Computed values

HSE06 hybrid DFT gives SrMoFeP2 in I-4m2 a density of states within about 0.2 eV of the Fermi level of 0.210 states/eV per atom, a spin polarisation near the Fermi level of -9.14 %, a shear modulus (Hill average) of 38.45 GPa, a Young's modulus (Hill average) of 100.3 GPa, an elastic constant C11 of 157.1 GPa and an elastic constant C12 of 74.46 GPa.

DD-r2SCANH gives Zn2PN3 in Cmc21 (under uniaxial strain of +2.4% in the [100] direction) a calculated smallest direct gap of 5.422 eV.